Computed values

WSi₂ (space group I4/mmm), F trapped at a vacancy of W by r2SCAN+rVV10 on rescaled r2SCAN geometries (remark: not checked against measurements) => base-10 logarithm of the number of vacancies per host atom needed to bind half of the fluorine atoms at 100 °C -63.2, base-10 logarithm of the number of vacancies per host atom needed to bind half of the fluorine atoms at 400 °C -35.1, base-10 logarithm of the number of vacancies per host atom needed to bind half of the fluorine atoms at 800 °C -22.0